Computed values

Sr2Cu7AgAs4 [Pm], middle pair; r2SCAN meta-GGA; density of states within about 0.4 eV of the Fermi energy: 0.219 states/eV per atom; defect–defect interaction energy (negative if attractive): -0.063 eV
(11-20)-oriented Sr3Ni3Ga4 surface [R3m], 5.1 Å thick; r2SCAN+rVV10 (remark: doubtful: it includes the strain energy of another functional's geometry); E_surf: 1.2 J m-2
ordered ZnSe0.75Te0.25 [Pmm2], Cl on the Te site, 1 of 4 replaced; HSE06+D3(BJ); calculated largest spacing between adjacent energy levels near the Fermi level: 1.974 eV; calculated gap between the highest occupied and lowest unoccupied levels: 0.000 eV
Hf2MnRh [P4/mmm]; PET-OMat-S (machine-learned potential); E_form: -0.6 eV/atom
Cu3Nb2O8 [P-1], Rh on the Nb site, 1 of 4 replaced; PBEsol+U (remark: not the ground state); net spin magnetisation per cell: 4 μB; maximum atom-resolved spin moment: 0.671 μB
(001)-oriented inverse perovskite Ba3SiO surface, 7.4 Å thick; r2SCAN meta-GGA; IP: 1.8 eV
SrAuZn [Pnma]; DFT-LDA; calculated electronic band gap: 0.0 eV
RhTeBr [P3m1], two-dimensional structure, 3-layer-thick film; r2SCAN+D3(BJ) (remark: doubtful); electron work function: 4.0 eV
InAl5N4P2 [Cm]; r2SCAN meta-GGA; density of states within about 0.4 eV of the Fermi energy: 0.037 states/eV per atom
TaS2H [R3m]; HSE06+D3; volume per atom: 15 Å³ per atom
Au13Cu3 [Amm2], neutral Cu on the Au site (site 1 of 7), 32-atom supercell, Au-rich conditions; r2SCAN meta-GGA; E_form: -0.1 eV
RhPd2In4 [I4/mmm]; r2SCAN meta-GGA; density of states within about 0.4 eV of the Fermi energy: 0.452 states/eV per atom
YSc3Te8 [C2]; PET-MAD-S 1.6 (machine-learned potential); bulk modulus B: 44 GPa
(100)-oriented Ag2AlF5 surface [Immm], 9.2 Å thick; GGA-PBEsol; E_surf: 0.6 J m-2
Ba2MgAu6Al [R-3m], (11-20) surface, 10.3 Å film; HSE06 hybrid DFT; density of states within about 0.2 eV of the Fermi energy: 0.338 states/eV per atom
Mo6PtGa [Pm-3], neutral Ga vacancy, 32-atom cell; r2SCAN meta-GGA; mean outward relaxation of the nearest neighbours around the defect: -0.037 Å; max. displacement of host atoms: 0.037 Å
Mg2RuGa [P63/mmc]; HSE06 hybrid DFT; density of states within about 0.4 eV of the Fermi energy: 0.422 states/eV per atom
(001)-oriented alpha-cristobalite beryllium difluoride surface [P41212], 5.0 Å thick; HSE12; calculated electronic band gap: 9.8 eV
Ta5Te4 [I4/m]; r2SCAN meta-GGA (remark: doubtful: it relaxed to a cell whose proportions differ from the given one's by over 8%); density of states within about 0.4 eV of the Fermi energy: 0.442 states/eV per atom; Hill-averaged shear modulus G_H: 28.49 GPa; isotropic Young's modulus in the Voigt–Reuss–Hill (VRH) scheme: 73.71 GPa; second-order elastic constant C11: 84.15 GPa; second-order elastic constant C12: 54.74 GPa; second-order elastic constant C13: 36.08 GPa
TiCoNiZn [F-43m], (110) surface, 10.2 Å film; DFT-LDA; density of states within about 0.2 eV of the Fermi energy: 0.711 states/eV per atom
Ca4PtBiO [I4mm], neutral Bi vacancy, 35-atom cell, from the pure elements; r2SCAN+D3(BJ) (remark: doubtful: it includes the strain energy of another functional's geometry); E_form: 3.4 eV
Y2PtSi3 [P6/mmm], Ti on the Y site (next to 12 Si), 1 of 8 replaced; GGA-PBEsol; density of states within about 0.4 eV of the Fermi energy: 0.354 states/eV per atom
PtGaSi [F-43m], neutral Ga vacancy, 48-atom host supercell, chemical potentials taken from the elemental phases; r2SCAN+SOC (remark: doubtful: it includes the strain energy of another functional's geometry); E_form: 1.5 eV
(001)-oriented CrCoP surface [Pnma], 13.1 Å thick; GGA-PBEsol; E_surf: 2.6 J m-2
SrAl [R-3m], (11-20) surface, 11.2 Å film; DFT-LDA; electron work function: 3.3 eV
(101)-oriented Ta4NiP surface [P4/mcc], 3.8 Å thick; DFT-LDA (remark: doubtful: it includes the strain energy of another functional's geometry); E_surf: 2.9 J m-2
(100)-oriented CdHg3ZnSe5 surface [Imm2], 8.5 Å thick; GGA-PBEsol; E_surf: 0.2 J m-2
NaCaCrH6 [F-43m], neutral Cr vacancy, 36-atom cell; rMS-RPBEl; calculated largest spacing between adjacent energy levels near the Fermi level: 2.095 eV; calculated gap between the highest occupied and lowest unoccupied levels: 0.000 eV
Hf3Zr2S9Se [P3m1], neutral Zr vacancy (site 1 of 2), 45-atom cell, from the pure elements; r2SCAN+D3(BJ); E_form: 7.8 eV
CsYSnCl6 [P312]; r2SCAN meta-GGA (remark: doubtful: it includes the strain energy of another functional's geometry); E_form: -2.1 eV/atom
Cs3RbAg2Bi2 [Pm], neutral Bi vacancy (site 2 of 2), 32-atom host supercell, chemical potentials taken from the elemental phases; WC (remark: doubtful: it includes the strain energy of another functional's geometry); E_form: 2.7 eV
(10-10)-oriented CaAuSb surface [P63mc], 8.1 Å thick; GGA-PBEsol (remark: doubtful: the gap is so narrow that the bands may be crossed or inverted); calculated electronic band gap: 0.1 eV